First-principles data

Calculations on a full inhibitor layer of 1-hexene (bound by BuCHCH2 → C6H11* + ½ H2) on clean (0001) facet of Ru (1.57 nm² cell, 4.4 molecules per nm²) with rev-vdW-DF2//r²SCAN+rVV10 (remark: r2SCAN+rVV10 missed its lab check on layers' densities and losses; the full layer's count is a toss-up) yield a total reaction energy of the layer divided by its number of molecules of -1.29 eV and a ΔE_rxn for re-adsorbing the most weakly bound molecule of -1.17 eV.
Calculations on a full inhibitor layer of bis(dimethylamino)dimethylsilane (bound by SiMe2(NMe2)2 + H* → SiC4H12N* + C2H7N) on amorphous Al2O3 with 7.2×10¹⁴ OH/cm² (1.11 nm² cell, 1.8 molecules per nm²) with r²SCAN+rVV10 (remark: this method missed its lab check on layers' densities and losses; one patch of a glass that a learned potential made; the full layer is bonded otherwise than a lone molecule; the slab has a lower form) yield a total reaction energy of the layer divided by its number of molecules of -1.32 eV and a ΔE_rxn for re-adsorbing the most weakly bound molecule of -1.27 eV.
With ωB97M-V//r²SCAN+rVV10, we obtain for a full inhibitor layer of pentanenitrile (bound by BuCN + H* → C5H10N*) on amorphous HfO2 with 6.7×10¹⁴ OH/cm² (1.19 nm² cell, 3.3 molecules per nm²) (remark: r2SCAN+rVV10 missed its lab check on layers' densities and losses; one patch of a glass that a learned potential made; this layer may not form) a total reaction energy of the layer divided by its number of molecules of -1.28 eV and a ΔE_rxn for re-adsorbing the most weakly bound molecule of -1.22 eV.
Calculations on a full inhibitor layer of aniline (bound by aniline → C6H6N* + H*, opening a bond of the surface) on amorphous Si3N4 surface with 4.3 F atoms and 4.3 NH groups per nm² (1.16 nm² cell, 3.4 molecules per nm²) with HSE06-D3(BJ)//r²SCAN+rVV10 (remark: r2SCAN+rVV10 missed its lab check on layers' densities and losses; one patch of a glass that a learned potential made; the slab has a lower form; this layer may not form) yield a total reaction energy of the layer divided by its number of molecules of -1.26 eV and a ΔE_rxn for re-adsorbing the most weakly bound molecule of -0.92 eV.
Calculations on a full inhibitor layer of hexafluoroacetylacetone (enol) (bound by Hhfac → C5HO2F6* + ½ H2) on clean (111) facet of Cu (1.48 nm² cell, 2.7 molecules per nm²) with r²SCAN+rVV10 (remark: this method missed its lab check on layers' densities and losses) yield a total reaction energy of the layer divided by its number of molecules of -0.97 eV and a ΔE_rxn for re-adsorbing the most weakly bound molecule of -1.08 eV.
Calculations on a full inhibitor layer of methanesulfonic acid (bound by MeSO3H + OH* → CH3SO3* + H2O) on amorphous SiO2 with 4.1×10¹⁴ OH/cm² (1.45 nm² cell, 3.4 molecules per nm²) with optB88-vdW//r²SCAN+rVV10 (remark: r2SCAN+rVV10 missed its lab check on layers' densities and losses; one patch of a glass that a learned potential made; the slab has a lower form) yield a total reaction energy of the layer divided by its number of molecules of -0.28 eV and a ΔE_rxn for re-adsorbing the most weakly bound molecule of -0.23 eV.